Relaxed structures from a DFT study of these cases, among others:
- tricarbonyl(trimethylenemethane)ruthenium adsorbed on a full inhibitor layer of trimethoxy(propyl)silane (bound by Si(nPr)(OMe)3 → SiC6H15O3* + ½ H2; 1.4 per nm²) on bare Co(0001)
- the reaction Ru(tmm)(CO)3 → Ru(tmm)(CO)2* + CO* (Ru(tmm)(CO)3 = tricarbonyl(trimethylenemethane)ruthenium) at a full inhibitor layer of trimethoxy(propyl)silane (bound by Si(nPr)(OMe)3 → SiC6H15O3* + ½ H2; 1.4 per nm²) on bare Co(0001)
- the reaction Ru(tmm)(CO)3 → C7H5O3Ru* + H* (by C-H scission; Ru(tmm)(CO)3 = tricarbonyl(trimethylenemethane)ruthenium) at a full inhibitor layer of trimethoxy(propyl)silane (bound by Si(nPr)(OMe)3 → SiC6H15O3* + ½ H2; 1.4 per nm²) on bare Co(0001)
- the reaction Ru(tmm)(CO)3 → Ru(tmm)(CO)3* (between the inhibitors; Ru(tmm)(CO)3 = tricarbonyl(trimethylenemethane)ruthenium) at a full inhibitor layer of trimethoxy(propyl)silane (bound by Si(nPr)(OMe)3 → SiC6H15O3* + ½ H2; 1.4 per nm²) on bare Co(0001)
- the reaction [C3H9O3Si]* + Ru(tmm)(CO)3 → [C3H9O3Si]Ru(tmm)(CO)2* + CO (Ru(tmm)(CO)3 = tricarbonyl(trimethylenemethane)ruthenium) at a full inhibitor layer of trimethoxy(propyl)silane (bound by Si(nPr)(OMe)3 → SiC6H15O3* + ½ H2; 1.4 per nm²) on bare Co(0001)
- tricarbonyl(trimethylenemethane)ruthenium adsorbed on a full inhibitor layer of trimethoxy(propyl)silane (bound by Si(nPr)(OMe)3 → SiC6H15O3* + ½ H2; 1.4 per nm²), less one molecule per cell, on bare Co(0001)
- the reaction Ru(tmm)(CO)3 → Ru(tmm)(CO)2* + CO* (Ru(tmm)(CO)3 = tricarbonyl(trimethylenemethane)ruthenium) at a full inhibitor layer of trimethoxy(propyl)silane (bound by Si(nPr)(OMe)3 → SiC6H15O3* + ½ H2; 1.4 per nm²), less one molecule per cell, on bare Co(0001)
- the reaction Ru(tmm)(CO)3 → C7H5O3Ru* + H* (by C-H scission; Ru(tmm)(CO)3 = tricarbonyl(trimethylenemethane)ruthenium) at a full inhibitor layer of trimethoxy(propyl)silane (bound by Si(nPr)(OMe)3 → SiC6H15O3* + ½ H2; 1.4 per nm²), less one molecule per cell, on bare Co(0001)

They can include metastable forms and reference structures, such as a clean host or a free molecule. Learned potentials proposed many of the starting structures, and made any amorphous part.

A slab (C6Co112H15O3Si, net moment 199.8 μB), relaxed in r2SCAN+rVV10 with the first 56 atoms held:
137
Lattice="13.0347 0 0 -6.5174 11.2884 0 0 0 25" pbc="T T F"
Co 3.724 0.537 6
Co 10.242 0.537 6
Co -0.466 1.344 6
Co 6.052 1.344 6
Co 1.862 2.15 6
Co 8.38 2.15 6
Co 4.19 2.957 6
Co 10.707 2.957 6
Co 0 3.763 6
Co 6.517 3.763 6
Co 2.328 4.569 6
Co 8.845 4.569 6
Co -1.862 5.375 6
Co 4.655 5.375 6
Co 0.465 6.182 6
Co 6.983 6.182 6
Co -3.724 6.988 6
Co 2.793 6.988 6
Co -1.397 7.794 6
Co 5.121 7.794 6
Co 0.931 8.601 6
Co 7.448 8.601 6
Co -3.259 9.407 6
Co 3.259 9.407 6
Co -0.931 10.213 6
Co 5.586 10.213 6
Co -5.121 11.02 6
Co 1.397 11.02 6
Co 5.121 0.269 8.001
Co 11.638 0.269 8.001
Co 0.931 1.075 8.001
Co 7.448 1.075 8.001
Co 3.259 1.881 8.001
Co 9.776 1.881 8.001
Co -0.931 2.688 8.001
Co 5.586 2.688 8.001
Co 1.397 3.494 8.001
Co 7.914 3.494 8.001
Co 3.724 4.3 8.001
Co 10.242 4.3 8.001
Co -0.465 5.107 8.001
Co 6.052 5.107 8.001
Co 1.862 5.913 8.001
Co 8.38 5.913 8.001
Co -2.328 6.719 8.001
Co 4.19 6.719 8.001
Co 0 7.526 8.001
Co 6.517 7.526 8.001
Co -4.19 8.332 8.001
Co 2.328 8.332 8.001
Co -1.862 9.138 8.001
Co 4.655 9.138 8.001
Co 0.466 9.945 8.001
Co 6.983 9.945 8.001
Co -3.724 10.751 8.001
Co 2.793 10.751 8.001
Co 10.253 0.551 10.05
Co -0.454 1.352 10.044
Co -5.115 11.026 10.045
Co 1.401 11.03 10.048
Co 3.729 0.547 10.053
Co 6.06 1.357 10.053
Co 1.876 2.165 10.082
Co 8.392 2.162 10.06
Co 4.193 2.962 10.089
Co 10.721 2.967 10.059
Co 0.019 3.77 10.069
Co 6.53 3.773 10.055
Co 2.336 4.573 10.092
Co 8.859 4.579 10.061
Co -1.845 5.383 10.058
Co 4.646 5.37 10.074
Co 0.479 6.204 10.084
Co 6.991 6.188 10.061
Co -3.718 6.997 10.056
Co 2.795 7.01 10.071
Co -1.378 7.802 10.074
Co 5.132 7.798 10.055
Co 0.942 8.596 10.108
Co 7.454 8.605 10.063
Co -3.256 9.413 10.053
Co 3.261 9.407 10.07
Co -0.926 10.226 10.055
Co 5.595 10.223 10.052
Co 5.107 0.285 11.98
Co 11.648 0.281 11.977
Co 0.925 1.067 11.962
Co 7.458 1.084 11.98
Co 9.782 1.896 11.985
Co -0.914 2.693 11.977
Co 5.623 2.675 11.985
Co 7.923 3.502 11.983
Co 10.254 4.301 11.987
Co -0.449 5.08 11.991
Co 6.063 5.111 11.981
Co 1.87 5.943 12.039
Co 8.381 5.911 11.988
Co -2.353 6.71 11.966
Co 4.205 6.718 11.983
Co 6.521 7.526 11.99
Co -4.189 8.334 11.988
Co -1.882 9.164 11.972
Co 4.694 9.157 11.961
Co 6.999 9.949 11.982
Co 0.457 9.976 11.97
Co -3.723 10.767 11.975
Co 2.808 10.791 11.954
Co 3.258 1.88 12.075
Co 1.428 3.498 12.096
Co 3.741 4.301 12.068
Co -0.056 7.524 12.076
Co 2.361 8.39 12.068
C 2.831 3.198 13.459
H 3.591 4.029 13.759
Si 1.573 6.943 14.055
O 2.192 8.518 14.18
O -0.07 7.219 14.252
H 1.573 1.962 14.687
C 2.383 2.685 14.814
H 4.143 8.752 14.867
H 4.097 6.187 14.967
H -0.257 9.152 15.009
H 3.082 10.174 14.975
H 3.874 1.136 15.079
H -1.711 8.128 15.066
C 3.126 9.09 15.091
C -0.629 8.141 15.198
H 1.968 3.527 15.383
O 2.048 6.177 15.431
C 3.532 2.038 15.592
H 4.388 2.715 15.669
C 3.407 5.96 15.789
H 3.54 4.913 16.068
H 2.858 8.818 16.114
H -0.372 7.828 16.211
H 3.211 1.771 16.6
H 3.665 6.585 16.646

A slab (C13Co112H21O6RuSi, net moment 199.2 μB), relaxed in r2SCAN+rVV10 with the first 56 atoms held:
154
Lattice="13.0347 0 0 -6.5174 11.2884 0 0 0 25" pbc="T T F"
Co 3.724 0.537 6
Co 10.242 0.537 6
Co -0.466 1.344 6
Co 6.052 1.344 6
Co 1.862 2.15 6
Co 8.38 2.15 6
Co 4.19 2.957 6
Co 10.707 2.957 6
Co 0 3.763 6
Co 6.517 3.763 6
Co 2.328 4.569 6
Co 8.845 4.569 6
Co -1.862 5.375 6
Co 4.655 5.375 6
Co 0.465 6.182 6
Co 6.983 6.182 6
Co -3.724 6.988 6
Co 2.793 6.988 6
Co -1.397 7.794 6
Co 5.121 7.794 6
Co 0.931 8.601 6
Co 7.448 8.601 6
Co -3.259 9.407 6
Co 3.259 9.407 6
Co -0.931 10.213 6
Co 5.586 10.213 6
Co -5.121 11.02 6
Co 1.397 11.02 6
Co 5.121 0.269 8.001
Co 11.638 0.269 8.001
Co 0.931 1.075 8.001
Co 7.448 1.075 8.001
Co 3.259 1.881 8.001
Co 9.776 1.881 8.001
Co -0.931 2.688 8.001
Co 5.586 2.688 8.001
Co 1.397 3.494 8.001
Co 7.914 3.494 8.001
Co 3.724 4.3 8.001
Co 10.242 4.3 8.001
Co -0.465 5.107 8.001
Co 6.052 5.107 8.001
Co 1.862 5.913 8.001
Co 8.38 5.913 8.001
Co -2.328 6.719 8.001
Co 4.19 6.719 8.001
Co 0 7.526 8.001
Co 6.517 7.526 8.001
Co -4.19 8.332 8.001
Co 2.328 8.332 8.001
Co -1.862 9.138 8.001
Co 4.655 9.138 8.001
Co 0.466 9.945 8.001
Co 6.983 9.945 8.001
Co -3.724 10.751 8.001
Co 2.793 10.751 8.001
Co 10.231 0.548 10.034
Co -0.475 1.342 10.044
Co 4.187 2.973 10.038
Co 10.702 2.97 10.043
Co 6.532 3.759 10.046
Co 4.652 5.376 10.033
Co 5.123 7.798 10.025
Co 7.451 8.607 10.017
Co 5.577 10.221 10.026
Co -5.115 11.028 10.033
Co 3.732 0.544 10.055
Co 6.039 1.328 10.074
Co 1.845 2.18 10.069
Co 8.382 2.155 10.073
Co 0.019 3.76 10.064
Co 2.311 4.576 10.126
Co 8.851 4.579 10.076
Co -1.849 5.4 10.061
Co 0.497 6.189 10.065
Co 7.012 6.181 10.053
Co -3.703 6.984 10.093
Co 2.771 6.999 10.095
Co -1.395 7.804 10.12
Co 0.933 8.614 10.082
Co -3.227 9.403 10.068
Co 3.246 9.404 10.053
Co -0.959 10.21 10.142
Co 1.374 11.019 10.053
Co 3.247 1.875 11.933
Co 5.598 2.718 11.936
Co -0.426 5.106 11.939
Co 6.076 5.122 11.942
Co 4.229 6.734 11.939
Co 6.51 7.525 11.937
Co -4.244 8.396 11.929
Co 4.674 9.157 11.937
Co 6.939 9.963 11.924
Co 2.79 10.789 11.92
Co 11.615 0.278 11.962
Co 0.925 1.04 11.968
Co 7.448 1.068 12.016
Co -0.965 2.677 11.966
Co 3.762 4.285 11.999
Co 10.262 4.288 11.956
Co 0.026 7.499 11.999
Co -3.739 10.768 11.963
Co 5.096 0.313 12.083
Co 9.786 1.884 12.056
Co 7.894 3.501 12.065
Co 8.406 5.923 12.068
Co -2.304 6.669 12.123
Co 2.352 8.397 12.054
Co 0.421 9.952 12.062
Co 1.384 3.465 12.249
Co 1.924 5.944 12.213
Co -1.883 9.058 12.265
H 0.39 2.333 12.957
C 8.552 2.23 13.428
C 2.407 4.617 13.565
H 3.498 4.36 13.792
H -4.618 8.711 13.751
C -3.513 8.918 13.801
C -0.625 10.338 13.773
C -3.299 6.419 13.899
H 8.617 6.373 13.95
O 5.391 0.114 14.136
Si 2.385 6.811 14.199
C -2.777 7.739 14.207
O 2.373 8.578 14.181
C 1.564 3.808 14.347
H -3.364 9.813 14.405
H -2.87 5.604 14.479
Ru 0.096 8.728 14.467
O 8.388 2.164 14.599
H 0.592 4.21 14.621
H 4.292 9.231 14.65
H 5.21 5.359 14.733
H 5.503 7.105 14.719
H 3.021 2.289 14.82
H 2.993 10.448 14.763
C 3.258 9.407 14.959
C 2.084 2.697 15.211
C 4.975 6.301 15.244
O 1.016 6.707 15.19
C -1.705 7.925 15.19
H 1.361 1.882 15.28
O 3.584 6.537 15.283
H -1.35 6.965 15.57
H -2.097 8.531 16.011
H 3.137 9.177 16.019
C 0.288 9.551 16.117
H 2.27 3.061 16.229
H 5.332 6.243 16.273
C 1.1 6.456 16.597
H 1.53 5.468 16.765
H 0.09 6.489 17.005
H 1.718 7.204 17.098
O 0.345 10.164 17.092

A slab (C12Co112H21O5RuSi, net moment 199.6 μB), relaxed in r2SCAN+rVV10 with the first 56 atoms held:
152
Lattice="13.0347 0 0 -6.5174 11.2884 0 0 0 25" pbc="T T F"
Co 3.724 0.537 6
Co 10.242 0.537 6
Co -0.466 1.344 6
Co 6.052 1.344 6
Co 1.862 2.15 6
Co 8.38 2.15 6
Co 4.19 2.957 6
Co 10.707 2.957 6
Co 0 3.763 6
Co 6.517 3.763 6
Co 2.328 4.569 6
Co 8.845 4.569 6
Co -1.862 5.375 6
Co 4.655 5.375 6
Co 0.465 6.182 6
Co 6.983 6.182 6
Co -3.724 6.988 6
Co 2.793 6.988 6
Co -1.397 7.794 6
Co 5.121 7.794 6
Co 0.931 8.601 6
Co 7.448 8.601 6
Co -3.259 9.407 6
Co 3.259 9.407 6
Co -0.931 10.213 6
Co 5.586 10.213 6
Co -5.121 11.02 6
Co 1.397 11.02 6
Co 5.121 0.269 8.001
Co 11.638 0.269 8.001
Co 0.931 1.075 8.001
Co 7.448 1.075 8.001
Co 3.259 1.881 8.001
Co 9.776 1.881 8.001
Co -0.931 2.688 8.001
Co 5.586 2.688 8.001
Co 1.397 3.494 8.001
Co 7.914 3.494 8.001
Co 3.724 4.3 8.001
Co 10.242 4.3 8.001
Co -0.465 5.107 8.001
Co 6.052 5.107 8.001
Co 1.862 5.913 8.001
Co 8.38 5.913 8.001
Co -2.328 6.719 8.001
Co 4.19 6.719 8.001
Co 0 7.526 8.001
Co 6.517 7.526 8.001
Co -4.19 8.332 8.001
Co 2.328 8.332 8.001
Co -1.862 9.138 8.001
Co 4.655 9.138 8.001
Co 0.466 9.945 8.001
Co 6.983 9.945 8.001
Co -3.724 10.751 8.001
Co 2.793 10.751 8.001
Co 3.724 0.544 10.049
Co 10.237 0.546 10.043
Co -0.477 1.337 10.05
Co 8.384 2.157 10.043
Co 4.183 2.968 10.04
Co 6.53 3.76 10.046
Co 4.661 5.365 10.022
Co 0.51 6.179 10.038
Co 7.016 6.177 10.048
Co 5.127 7.824 10.043
Co 0.935 8.624 10.037
Co 7.462 8.605 10.027
Co -5.127 11.025 10.034
Co 1.386 11.022 10.035
Co 6.035 1.325 10.06
Co 1.843 2.175 10.071
Co 10.714 2.973 10.051
Co 0.023 3.754 10.07
Co 2.316 4.583 10.148
Co 8.86 4.583 10.077
Co -1.841 5.402 10.061
Co -3.703 6.99 10.115
Co 2.767 7.013 10.086
Co -1.4 7.809 10.096
Co -3.241 9.402 10.073
Co 3.267 9.412 10.113
Co -0.974 10.207 10.113
Co 5.564 10.211 10.058
Co 3.241 1.873 11.932
Co 5.604 2.7 11.944
Co -0.394 5.124 11.933
Co 4.243 6.689 11.89
Co 0.045 7.486 11.941
Co 6.532 7.506 11.928
Co 6.916 9.946 11.94
Co -3.758 10.771 11.948
Co 11.606 0.257 11.977
Co 0.91 1.029 11.978
Co 7.458 1.099 11.952
Co 9.775 1.897 11.97
Co -0.963 2.68 11.979
Co 7.924 3.491 11.972
Co 3.772 4.258 12.016
Co 10.277 4.297 11.977
Co 6.09 5.113 11.952
Co -4.225 8.396 11.976
Co 0.447 9.988 11.985
Co 2.76 10.817 11.957
Co 5.089 0.312 12.06
Co 8.43 5.911 12.078
Co -2.266 6.673 12.127
Co 2.281 8.404 12.098
Co 4.628 9.098 12.119
Co 1.376 3.461 12.245
Co -1.884 9.091 12.238
Co 1.988 5.954 12.259
H 0.387 2.323 12.969
C 2.416 4.583 13.565
C -0.853 10.246 13.671
H 3.484 4.269 13.819
H -4.512 8.513 13.83
C -3.193 6.244 13.91
C -3.409 8.729 13.87
H 8.725 6.218 13.991
O 3.581 8.538 13.992
O 5.201 0.013 14.107
Si 2.898 6.939 14.127
C -2.65 7.55 14.246
Ru 0.121 8.712 14.221
C 1.515 3.889 14.374
H -2.762 5.403 14.449
H -3.264 9.615 14.485
H 0.551 4.351 14.577
H 5.767 5.434 14.649
H 5.752 7.206 14.763
H 3.218 10.367 14.894
H 2.853 2.316 14.979
O 1.551 7.133 15.115
C 3.733 9.432 15.116
O 3.948 6.256 15.201
C 5.36 6.285 15.212
C -1.514 7.718 15.161
C 1.931 2.798 15.315
H 4.799 9.622 15.255
H 1.158 2.032 15.401
H -1.089 6.759 15.467
C 0.547 9.688 15.74
H -1.824 8.299 16.032
H 3.312 8.98 16.015
H 5.695 6.216 16.249
H 2.105 3.21 16.316
H 0.719 5.856 16.512
C 1.419 6.693 16.471
O 0.768 10.395 16.627
H 2.386 6.372 16.855
H 1.03 7.517 17.071
